{"formula": "Ca1 Mg1 S8 Tm5", "sg": "Immm, no. 71", "case": "wavelength: 555, thickness: 200", "xc": "GGA-PBEsol", "a* (+ red, − green)": 0.00, "CIELAB b*": -12, "CIELAB chroma": 12, "solar absorptance α_s (flat surface) [%]": 57, "T_vis (daylight, 200 nm thick film) [%]": 11, "width of the photon-energy interval showing hyperbolic behaviour [eV]": 0.00}
{"formula": "Fe2 Ni1", "sg": "Immm, no. 71", "xc": "r²SCAN", "formation enthalpy [eV per atom]": -0.04}
{"formula": "Mg1 Te1", "sg": "F4̄3m, no. 216", "xc": "r²SCAN", "net spin moment [μB per atom]": 0.00}
{"formula": "Li2SrPbV2O8", "sg": "P-4", "xc": "r²SCAN", "electronic contribution to the dielectric constant from r2SCAN": 3.82}
{"formula": "Cu1 O3 Si1", "sg": "Pnma, no. 62", "xc": "r2SCAN+U", "bulk elastic modulus [GPa]": 160}
{"formula": "Ce1 Cu1 Rb1 Se3", "sg": "Cmcm, no. 63", "case": "(041) face", "xc": "r2SCAN+rVV10", "remark": "perhaps lowered by a distortion", "E_surf [J m-2]": 0.54}
{"formula": "SnGeTe2", "sg": "P21/m", "xc": "r2SCAN+rVV10", "cell volume per atom [Å^3/atom]": 30.4}
{"formula": "Cd1 Ga1 S1 Sb1", "sg": "Pmn2₁, no. 31", "xc": "r2SCAN+rVV10", "bulk elastic modulus [GPa]": 57}